DFT results

Q: What does HSE give for Al on Ga's site next to Mn on Ga's site in wurtzite GaN in P63mc (charge -1, spin 5/2, about C1 symmetry, nucleus: Ga with 4 N at 1.90 to 1.96 Å, 3.2 Å from the atom with the most spin, mean of 2 alike) (remark: the isotropic part lacks core polarization)?
A: The principal ⁶⁹Ga hyperfine value (smallest in size) is 7.59 MHz, the principal ⁶⁹Ga hyperfine value (middle in size) is 8.41 MHz and the principal ⁶⁹Ga hyperfine value (largest in size) is 9.68 MHz.

Task: estimate the HSE result for a Co_i center in zinc-blende GaAs (charge +1, spin 1, about Td symmetry, nucleus: Ga with 4 As at 2.45 to 2.47 Å, 4.71 Å from the atom with the most spin, mean of 12 alike) (remark: the isotropic part lacks core polarization).
Answer: principal ⁶⁹Ga hyperfine value (smallest in size) 9.46 MHz, principal ⁶⁹Ga hyperfine value (middle in size) 9.69 MHz and principal ⁶⁹Ga hyperfine value (largest in size) 11.7 MHz

Task: estimate the HSE result for a nearest-neighbor S_P–S_P pair in 3C-GaP (charge +1, spin 1/2, about C2v symmetry, nucleus: Ga with 2 P at 2.39 to 2.40 Å and 2 S at 2.53 Å, with the most spin) (remark: this charge is never the stable one; the isotropic part lacks core polarization).
Answer: principal ⁶⁹Ga hyperfine value (smallest in size) 3625 MHz, principal ⁶⁹Ga hyperfine value (middle in size) 3635 MHz and principal ⁶⁹Ga hyperfine value (largest in size) 3735 MHz

Q: What does HSE give for a K_Ga center in β-Ga2O3 in C2/m (charge +1, spin 3/2, on the Ga site with 4 O at a mean 1.84 Å, about C1 symmetry, nucleus: Ga with 6 O at 1.88 to 2.11 Å, 5.07 Å from the atom with the most spin) (remark: a lower, rearranged state exists; the isotropic part lacks core polarization)?
A: The principal ⁶⁹Ga hyperfine value (smallest in size) is -31.6 MHz, the principal ⁶⁹Ga hyperfine value (middle in size) is -32.2 MHz and the principal ⁶⁹Ga hyperfine value (largest in size) is -33.7 MHz.